## amorphous InGaZnO4 of low density (4.75 g/cm³), O atom (bonded to 2 Ga and 1 Zn; 3.09 Å from the defect) at interstitial H (charge -1; as H on metal; nearest metals In at 1.8 Å, Ga at 2.7 Å, Zn at 2.8 Å, Ga at 3.1 Å and In at 3.3 Å)
r2SCAN results
remark: not checked against measurements; a learned potential made the glass; usually not the lowest form at this charge; without the cell's charged background, about 0.2 eV higher per unit of positive charge; with the core hole its sign may differ
initial-state contribution to the O 1s binding energy shift from the average over O atoms in the defect-free film: 0.25 eV
initial-state contribution to the O 1s binding energy shift, referenced to the same atom with no defect present: -0.01 eV